Simulation summary

WC (space group P-6m2), random distribution of Cu on the W sublattice, 24% of W sites, equivalent to 11.8 per 100 total lattice sites, no thermal vibrations, isotropic average | r²SCAN + Kubo-Greenwood on PBEsol geometries | ρ_res 264 μΩ·cm | ρ_res/c (c = defect concentration) 22 μΩ cm per % of sites
Rh (space group Fm-3m), random distribution of Mo on the Rh sublattice, N_defects/N_sites = 12.0/100, static ions, directional average | r²SCAN + Kubo-Greenwood on PBEsol geometries | ρ_res 25.2 μΩ·cm | ρ_res/c (c = defect concentration) 2.1 μΩ cm per % of sites
W (space group Im-3m), random distribution of Zr on the W sublattice, N_defects/N_sites = 6.0/100, static ions, directional average | PBEsol + Kubo-Greenwood (remark: the extrapolation to zero broadening is over 20% unsure; spin-orbit coupling, which is left out, would probably raise it) | ρ_res 8.5 μΩ·cm | ρ_res/c (c = defect concentration) 1.4 μΩ cm per % of sites
CoSi2 (space group Fm-3m), randomly placed F atoms on Co sites, 2.9 per 100 lattice sites, or 9% of the Co sites, atoms at rest, averaged over directions | PBEsol + Kubo-Greenwood (remark: many defects may have changed form on relaxing; not fully relaxed) | ρ_res 71.3 μΩ·cm | ρ_res/c (c = defect concentration) 25 μΩ cm per % of sites